clean Au(111), ordered monolayer of the thiol C10H5F17S (R-SH → RS* + ½ H2, R = 1H,1H,2H,2H-perfluorodecyl), areal density 3.43 nm⁻², 1-molecule supercell by optB88-vdW on rev-vdW-DF2 geometries (remark: not checked against measurements; without the metal adatoms that real thiolates bind; without the herringbone reconstruction) → monolayer formation energy per molecule from the uncoated substrate and the vapor (negative values favorable) -1.68 eV
bare Ru(0001), ordered monolayer of the carboxylic acid C12H24O2 (R-COOH → RCOO* + ½ H2, R = undecyl), 4.54 molecules per nm², 2 per cell by rev-vdW-DF2 (remark: not checked against measurements) → monolayer formation energy per molecule from the uncoated substrate and the vapor (negative values favorable) -2.26 eV, SAM formation energy per area vs the unfunctionalized surface and gas-phase precursor (favorable when negative) -10.3 eV/nm², bare-surface work function Φ0 5.34 eV
α-Al2O3 (surface orientation (0001), no adsorbates), ordered monolayer of the thiol C6HF5S (R-SH → RS* + H*, R = pentafluorophenyl, H* on a surface anion), areal density 2.04 nm⁻², 2-molecule supercell by optB88-vdW on rev-vdW-DF2 geometries (remark: not checked against measurements; a surface atom has sunk, which raises the work function, and another form may be as low) → monolayer formation energy per molecule from the uncoated substrate and the vapor (negative values favorable) -2.39 eV
pristine m-HfO2(-111), ordered monolayer of the sulfonic acid C10H5F17O3S (R-SO3H → RSO3* + H*, R = 1H,1H,2H,2H-perfluorodecyl, H* on a surface anion), areal density 3.44 nm⁻², 3-molecule supercell by optB88-vdW on rev-vdW-DF2 geometries (remark: not checked against measurements) → monolayer formation energy per molecule from the uncoated substrate and the vapor (negative values favorable) -4.07 eV
unfunctionalized Cu2O(111), ordered monolayer of the thiol C6H5F9S (R-SH → RS* + H*, R = 1H,1H,2H,2H-perfluorohexyl, H* on a surface anion), areal density 3.23 nm⁻², 1-molecule supercell by rev-vdW-DF2 (remark: not checked against measurements; a non-stoichiometric surface may be more stable; includes a rearrangement of the surface) → monolayer formation energy per molecule from the uncoated substrate and the vapor (negative values favorable) -2.16 eV, SAM formation energy per area vs the unfunctionalized surface and gas-phase precursor (favorable when negative) -7.0 eV/nm²
unfunctionalized TiN(100), ordered monolayer of the thiol C10H5F17S (R-SH → RS* + ½ H2, R = 1H,1H,2H,2H-perfluorodecyl), areal density 3.2 nm⁻², 2-molecule supercell by rev-vdW-DF2 (remark: not checked against measurements) → monolayer formation energy per molecule from the uncoated substrate and the vapor (negative values favorable) -1.90 eV, SAM formation energy per area vs the unfunctionalized surface and gas-phase precursor (favorable when negative) -6.1 eV/nm², bare-surface work function Φ0 3.18 eV
clean Cu(111), ordered monolayer of the alcohol C4H10O (R-OH → RO* + ½ H2, R = butyl), areal density 3.64 nm⁻², 1-molecule supercell by optB88-vdW on rev-vdW-DF2 geometries (remark: not checked against measurements) → monolayer formation energy per molecule from the uncoated substrate and the vapor (negative values favorable) -0.68 eV
bare anatase TiO2(101), ordered monolayer of the amine C10H6F17N (R-NH2 → RNH2*, R = 1H,1H,2H,2H-perfluorodecyl), 2.58 molecules per nm², 1 per cell by r2SCAN+rVV10 on rev-vdW-DF2 geometries (remark: not checked against measurements) → monolayer formation energy per molecule from the uncoated substrate and the vapor (negative values favorable) -2.23 eV
clean Co(0001), ordered monolayer of the thiol C8H18S (R-SH → RS* + ½ H2, R = octyl), areal density 3.81 nm⁻², 1-molecule supercell by rev-vdW-DF2 (remark: not checked against measurements) → monolayer formation energy per molecule from the uncoated substrate and the vapor (negative values favorable) -2.32 eV, SAM formation energy per area vs the unfunctionalized surface and gas-phase precursor (favorable when negative) -8.8 eV/nm², bare-surface work function Φ0 5.22 eV
pristine m-WO3(001), ordered monolayer of the carboxylic acid C5H10O2 (R-COOH → RCOO* + H*, R = butyl, H* on a surface anion), areal density 3.69 nm⁻², 2-molecule supercell by optB88-vdW on rev-vdW-DF2 geometries (remark: not checked against measurements; protons moved, so the layer isn't quite the equation's product) → monolayer formation energy per molecule from the uncoated substrate and the vapor (negative values favorable) -1.75 eV
bare W(110), ordered monolayer of the amine C10H6F17N (R-NH2 → RNH2*, R = 1H,1H,2H,2H-perfluorodecyl), 2.83 molecules per nm², 1 per cell by optB88-vdW on rev-vdW-DF2 geometries (remark: not checked against measurements) → monolayer formation energy per molecule from the uncoated substrate and the vapor (negative values favorable) -2.47 eV
clean Mo(110), ordered monolayer of the phosphonic acid C11H25O3P (R-PO(OH)2 → RPO3H* + ½ H2, R = undecyl), areal density 3.58 nm⁻², 1-molecule supercell by BEEF-vdW on rev-vdW-DF2 geometries (remark: not checked against measurements) → monolayer formation energy per molecule from the uncoated substrate and the vapor (negative values favorable) -2.69 eV, bare-surface work function Φ0 4.79 eV
β-Si3N4(0001) with 6.0 OH and 6.0 NH per nm², ordered monolayer of the aminosilane C15H35NSi (O-H* + R-SiMe2(NMe2) → O-SiMe2R* + HNMe2, R = undecyl), 2 molecules per nm², 1 per cell by rev-vdW-DF2 (remark: not checked against measurements) → monolayer formation energy per molecule from the uncoated substrate and the vapor (negative values favorable) -1.54 eV, SAM formation energy per area vs the unfunctionalized surface and gas-phase precursor (favorable when negative) -3.1 eV/nm²
bare Ag(111), ordered monolayer of the thiol C11H24S (R-SH → RS* + ½ H2, R = undecyl), 3.97 molecules per nm², 2 per cell by BEEF-vdW on rev-vdW-DF2 geometries (remark: not checked against measurements; without the metal adatoms that real thiolates bind) → monolayer formation energy per molecule from the uncoated substrate and the vapor (negative values favorable) -0.94 eV
α-quartz SiO2(0001) surface with a geminal silanol density of 9.7 nm⁻², ordered monolayer of the aminosilane C16H34F3NSi (O-H* + R-SiMe2(NMe2) → O-SiMe2R* + HNMe2, R = 12,12,12-trifluorododecyl), areal density 2.44 nm⁻², 2-molecule supercell by rev-vdW-DF2 (remark: not checked against measurements) → monolayer formation energy per molecule from the uncoated substrate and the vapor (negative values favorable) -1.27 eV, SAM formation energy per area vs the unfunctionalized surface and gas-phase precursor (favorable when negative) -3.1 eV/nm²
H-capped Si(111) (every first-layer Si bearing a single H), ordered monolayer of the alkyne C6H10 (Si-H* + R-C≡CH → Si-CH=CHR*, R = butyl), areal density 3.13 nm⁻², 2-molecule supercell by r2SCAN+rVV10 on rev-vdW-DF2 geometries (remark: not checked against measurements) → monolayer formation energy per molecule from the uncoated substrate and the vapor (negative values favorable) -2.34 eV